Simulation summary

Calculations on orthorhombic ordered In$_{0.4}$Ga$_{0.6}$P$_{0.4}$As$_{0.6}$ (Imm2) (-3% axial strain in the [001] direction) with PBEsol yield a calculated direct gap E$_g$,dir of 0.371 eV.

With PBEsol, we obtain for tetragonal ordered Ba$_{0.5}$Sr$_{0.5}$TiO$_3$ (P4/mmm) a mean atomic volume of 12.2 Å³ per atom.

With PBE+D3(BJ), we obtain for trigonal ScBP$_2$ (P$\bar{3}$m1) (+0.75% axial strain in the [0001] direction) a mean atomic volume of 13.9 Å³ per atom.

With r2SCAN, we obtain for t-zirconium dioxide a lowest zone-center optical phonon frequency (negative if imaginary) of 101.1 1/cm, a direction-averaged optical dielectric constant of 5.073, a polarization-averaged long-wavelength refractive index of 2.252 and a birefringence n$_∥$ − n$_⊥$ relative to the optic axis of -0.132. As measured, ZrO2 (P42/nmc) has an electronic permittivity of 4.9 (tetragonal, average over directions). As measured, ZrO2 (baddeleyite, P21/c) has a size of the birefringence of 0.07 (greatest minus least index). As measured, ZrO2 (tetragonal, P42/nmc) has a refractive index of 2.05 (film, visible region, approximate).